First-principles data

compound; case; functional; remark; A_iso(¹⁷O) [MHz]; principal value of A(¹⁷O) with the smallest magnitude [MHz]; ¹⁷O HFC tensor principal value of intermediate magnitude [MHz]; largest-magnitude principal value of the ¹⁷O hyperfine tensor [MHz]
amorphous phase of InGaZnO4 (3 K/ps quench); "O atom (neighbours Ga at 1.87 Å (which has 4 O), Ga at 1.95 Å (5 O), In at 2.14 Å (5 O); 2.82 Å from the defect) at an O vacancy (charge +1; the missing O was bonded to 2 In and 1 Zn; nearest metals In at 2.0 Å, In at 2.1 Å, Zn at 2.1 Å, Ga at 2.9 Å and Zn at 3.4 Å)"; HSE06 on r2SCAN geometries; "not checked against measurements; a learned potential made the glass; this form is never the stable one in HSE06"; -86.0; -70.0; -72.0; -116